Computed values

Formula & Case & Theory & Remark & Result \\
\hline
bare, unpassivated (001) surface of the monoclinic polymorph of HfO2 & surface Hf atom (bonded to 4 O, and to N of the adsorbate; 1.0 Å below the adsorbate-free surface's top heavy atom) beside reacted SiH(NMe2)3 (split into C4H13N2Si (on Hf and O) and C2H6N (on Hf)), surface coverage 0.95 nm⁻² & PBEsol ΔSCF on r²SCAN+rVV10 geometries & its lab check passed, but had no case like this; the surface is metastable, as it has a lower form; its calibration, in a metal, may not carry over; other products may be lower; less sure for a transition metal in a compound & BE(Hf 4f7/2) relative to E_vac of the surface prior to adsorption (single-line experimental calibration) 21.54 eV \\
amorphous In-Zn-O with In:Zn = 1:3 & O atom (bonded to 2 In and 2 Zn; 3.17 Å from the defect) at an O vacancy (charge +2; the missing O was bonded to 2 In and 2 Zn; nearest metals In at 2.4 Å, In at 2.5 Å, Zn at 2.5 Å, Zn at 2.9 Å and Zn at 2.9 Å) & DFT-r2SCAN & not checked against measurements; a learned potential made the glass; without the cell's charged background, about 0.2 eV higher per unit of positive charge; with the core hole its sign may differ & ΔE_B(O 1s, initial state) with respect to the pristine-film O average 0.86 eV; change in the atom's initial-state O 1s binding energy on introducing the defect 0.26 eV \\
a bilayer of SnSSe (Se-Sn-S from the bottom) on HfSe2 in AbC AbC stacking & sites lettered from the bottom, anions in capitals, strained to a common lattice & DFT (LDA) & not checked against measurements & theoretical electronic band gap 0.20 eV \\
bimolecular gas-phase addition step BCl3 + OsO4 → OsO3(BCl2O)Cl & - & PW6B95-D3(BJ)//ωB97X-D3(BJ) & not checked against measurements & enthalpy of reaction at 298 K 22.3 kJ mol⁻¹ \\
splitting of Ti(HBr)NBr* into TiNBr* + HBr* on the mixed nitrogen/titanium-terminated TiN(100) surface & - & RPBE//rev-vdW-DF2 & freeing the products takes more than this barrier; a reactant or product has no intact minimum & E_a from the adsorbed reactant 0.20 eV \\
polar o-HfO2 co-doped with cation-site Y (3.12%) and anion-site H (1.56%) & stress-free, Hf31YO63H SQS supercell, one configuration & r²SCAN+rVV10 & - & orientationally averaged static dielectric constant, clamped cell 20.9; κ along the long axis a (static, fixed strain) 18.5; static dielectric constant along b at fixed strain 22.4; ε_cc(0) at fixed strain, c being the polar axis 21.6 \\
amorphous In-Ga-O with In:Ga = 1:5 & Ga atom (bonded to 5 O at 1.90 to 2.04 Å), defect-free, melt-quenched sample 7 & DFT-r2SCAN & such values missed their lab check; a learned potential made the glass & nuclear quadrupole coupling constant C_Q of ⁷¹Ga 22.2 MHz; η (EFG) 0.61 \\
nitrogen-doped polar orthorhombic Hf0.5Zr0.5O2 (space group Pca2_1), N on 3.12% of anion sites, compensating V_O on 1.56% of O sites & (001)-oriented film at 0% epitaxial strain, biaxial, one Hf16Zr16O61N2 special quasirandom structure, uniform switching through the Pbcm phase, oxygen ions passing through the cation planes & r²SCAN+rVV10 & - & saddle-point volume per cation site 33.02 Å3; theoretical electronic band gap (at the transition state) 3.08 eV \\
bilayer of H-MoSeTe (Se-Mo-Te from the bottom) in AbA BcB stacking & bottom-up stacking notation, uppercase anions & r²SCAN+rVV10 & not checked against measurements & electrostatic potential step Δφ across the slab (vacuum above minus below) 1375.3 mV; net number of electrons transferred per unit area from the lower layer to the upper layer 6.51 ×10¹² cm⁻² \\
As dangling bond (backed by one Al, one Ga and one In) with added SH near the interface of Al2O3 on As-terminated In0.5Ga0.5As(001) & depth 1.1 Å in the In0.5Ga0.5As, upper As-terminated (001) face against Al2O3, interface 1 & DFT-HSE06 & one site in one model; the site was built around H, so may be tight; a lower structure may be missing; the passivant doesn't stay bonded at the defect; the defect moves or rebonds away from this site; not checked against measurements & binding energy (positive if bound) relative to a free SH radical, charge 0 before and after 2.30 eV; energy released on binding a free SH radical, E_F at the VBM of In0.5Ga0.5As 1.74 eV; E_b (>0 bound, free SH radical reference) at midgap E_F of In0.5Ga0.5As 2.00 eV; E_b(SH) relative to the isolated SH radical, E_b > 0 if bound, E_F = E_C of In0.5Ga0.5As 2.26 eV \\
zincite (zinc oxide) & V_Zn-H_i pair, net magnetization 2 μB (q = +1), 1 μB (q = 0) & DFT-HSE06 & - & (+/0) charge transition level above the VBM 0.25 eV; (+/0) charge transition level below the CBM 2.30 eV \\
interstitial O defect in the near-interface region of an Al2O3/4H-SiC(0001) stack & 5.2 Å into the amorphous Al2O3 from interface 2, the C face, (000-1), of 4H-SiC against Al2O3, bonded to 2 Al at charge 0, bonded to 3 Al at charge -2, Fermi level at the VBM of 4H-SiC, against O2 molecules & DFT-HSE06 & one site in one model; the defect moves or rebonds away from this site; not checked against measurements & formation energy, charge state 0 0.53 eV \\